Simulation summary

AsCuO6Sr2 (Fm-3m, No. 225), neutral Cu vacancy defect, 40-atom simulation cell
functional: PBEsol
remark: doubtful
density of states within about 0.4 eV of the Fermi level: 0.646 states/eV per atom

CdGeI4 (Pm, No. 6), isolated sheet, number of layers: 2
functional: LDA
electron affinity: 3.9 eV

CuMgO2 (100) (Pmn2_1, No. 31), film 8.3 angstroms in thickness
functional: PBE
density of states within about 0.2 eV of the Fermi level: 0.553 states/eV per atom
spin polarisation near the Fermi level: -35.73 %
largest spin moment on one atom: 0.365 μB

As2W (C2/m, No. 12)
functional: r2SCAN
density of states within about 0.2 eV of the Fermi level: 0.378 states/eV per atom

Pb2Se2SnTe (010) (Imm2, No. 44), film 12.4 angstroms in thickness
functional: AM05
remark: doubtful: it includes the strain energy of another functional's geometry
surface energy: 0.2 J/m2

Mo3Sn (0001) (P6_3/mmc, No. 194), film 9.3 angstroms in thickness
functional: PW91
work function: 4.8 eV

Mg2SSe (R-3m), (11-20) surface, 9.4 Å film
functional: PBEsol
calculated band gap: 1.1 eV

Ga4As3P (Cm), neutral P-on-As antisite (site 3 of 3), 32-atom cell, from the pure elements
functional: PBEsol+D3
remark: doubtful: it includes the strain energy of another functional's geometry
defect formation energy: -0.1 eV

Ca2SeTe (11-20) (R3m, No. 160), film 9.5 angstroms in thickness
functional: PBEsol
electron affinity: 2.8 eV

Au3Li, (111)-oriented film, approx. thickness 9 Å, Pd instead of the outermost Au
functional: PBEsol
calculated band gap: 0.0 eV

CoFe (Cmmm), (100) surface, 4.2 Å film
functional: PBEsol
work function: 4.1 eV

C15 Cr2Nb, W atom occupying a Cr lattice site, 1 in every 16 substituted
functional: PBEsol
substitution energy: 0.4 eV